DFT results

Within r2SCAN+rVV10, the ligand transfer F* + AlCl(CH3)2 → CH3* + AlFCl(CH3), which hands CH3 to a top Ga atom (originally bonded to 3 N and 3 F) on GaN (0001) slab carrying 0.75 F per top Ga (lateral cell area of 1.40 nm²) (remark: the polar slab has an unscreened field) is found to have a C-Ga separation at the saddle point (bond formed in the reaction) of 1.99 Å, an Al-F separation at the saddle point (bond formed in the reaction) of 2.80 Å, an Al-C separation at the saddle point (bond broken in the reaction) of 2.61 Å and a lower bound on the barrier's imaginary frequency along the reaction coordinate at the transition state of 128 cm^-1.